{"formula": "(101) surface of α-cristobalite SiO2 with 4.9 Q³ silanols/nm²", "case": "band of the N-H stretch of NH bonded to Hf and N (one mode per cell) at the reacting site after the step O-HfCl3* + Me2NNH2 → O-HfCl2(NHNMe2)* + HCl (earlier: HfCl4 binds at O-H and loses Cl as HCl), in-plane cell area of 1.6 nm²", "xc": "r2SCAN+rVV10", "remark": "not checked against measurements; the product may have lower forms", "infrared intensity per cell for polarization perpendicular to the surface [km/mol]": 3.2}